Within transition-state theory on r²SCAN+rVV10, (cyclopentadienyl)trimethoxohafnium adsorbed on a full inhibitor layer of butanethiol (bound by BuSH + OH* → C4H9S* + H2O; 3.3 per nm²), less one molecule per cell, on amorphous HfO2 surface with an OH density of 6.7 nm⁻² (slab cell with a surface area of 1.19 nm²) (remark: not checked against measurements; one patch of a glass that a learned potential made; with estimated vibrations) is found to have a Arrhenius activation energy of molecular desorption (250 °C) of 1.54 eV, a log10 of the prefactor of molecular desorption in s⁻¹ (250 °C) of 21.8, a log10 of the rate constant of molecular desorption in s⁻¹ (150 °C) of 3.5, a log10 of the rate constant of molecular desorption in s⁻¹ (250 °C) of 7.0 and a log10 of the rate constant of molecular desorption in s⁻¹ (350 °C) of 9.4.